thermal ALD of Mo on Mo(321) from MoOCl4, then SiH4, doses: 10 Pa for 2 s then 100 Pa for 10 s, with 5 s purges by a mean-field microkinetic model on RPBE//rev-vdW-DF2 (worse than guessing on published processes) (remark: this model missed its lab check; every site acts as a step edge in the model; saturation is unsure, as dense layers rebuild the surface; etching, with solid SiO2 favoured; that may be false, as this functional puts deposition too far uphill; etching may be this functional's error) -> net Mo atom uptake per ALD cycle at 100 °C -2.9 atoms/nm²